Calculated properties

With r2SCAN+rVV10, we obtain for the etch step (*Ge)2(*GeH)Ge(OH) + HF(g) + H2O(g) → (*Ge)(*GeH)GeF(OH) + *GeH + H2O(g) (HF breaking the Ge-Ge back bond, with H2O as the proton's relay) on dimerized Ge(100)-(2×1) with one OH at the same end of every dimer in the row and one H at the opposite end (at the Ge coordinated before reaction to one O (1.80 Å) and three Ge (2.44, 2.45, 2.52 Å), the 2.44 Å bond breaking, 1.28 nm² cell) a length of the newly formed Ge–F bond in the product of 1.78 Å and a length of the newly formed Ge–H bond in the product of 1.53 Å.